Simulation summary

crystal  space group  theory  result
disilver selenide (Ag2Se)  Cmcm, #63  r2SCAN meta-GGA  avg. Bader vol. (Ag) 17.5 Å^3; avg. Bader vol. (Se) 22.7 Å^3
Na4Ag3Br8  C2/m, #12  HSE06 hybrid DFT  computed electronic band gap 0.00 eV